Gd₃YO₆ (R-3) by PBE+U -> lattice parameter a 9.798 angstrom, lattice constant c 11.48 angstrom
Zn₃WN₄ (Pmc2₁) by MACE-MPA-0 (machine-learned potential) -> speed of sound (shear waves, polycrystal) 2.342 km s⁻¹, elastic Debye temperature θD 333.3 K
ordered Ge₀.₇Si₀.₃ (R3m) by PBEsol -> hole effective mass (harmonic mean over directions) 0.065 m_0
Ge2STe (Cm) by PBEsol -> lattice parameter a 7.135 angstrom, b-axis length 3.981 angstrom, lattice constant c 6.800 angstrom, mass density 5.555 g cm⁻³, mean nearest-neighbor separation 2.592 angstrom, conventional unit-cell parameter β 109.3 degrees
ordered AlTa₀.₅Nb₀.₅O₄ (Imm2), at the lattice parameters of Cr₂TaNbO₈ by HSE06 -> calculated bandgap energy 3.82 eV
ordered Mg₀.₅Zn₀.₅S₀.₇₅Se₀.₂₅ (P3m1), +2.4% biaxial strain parallel to (10-10) by HSE06@PBE -> calculated bandgap energy 2.70 eV
Ga₂AlP₃ (P3m1) by PBE -> V/N 20.9 Å³ per atom
Pb₂ZrSnO₆ (R3m) by revTPSS -> hole effective mass (harmonic mean over directions) 0.848 m_0
Fe₃C₂ (Pnma) by PBE -> E_form 0.12 eV atom⁻¹
spinel MnIn₂O₄, -0.75% biaxial strain parallel to (001) by HSE06 -> calculated direct gap Eg,dir 2.124 eV, maximum spin magnetic moment on a single atom 4.145 μB
SnSi3C2Ge2 (Amm2) by PBEsol -> V/N 16.4 Å³ per atom
Sr₃CrFeO₆ (R-3c) by PBE+U -> V/N 13.7 Å³ per atom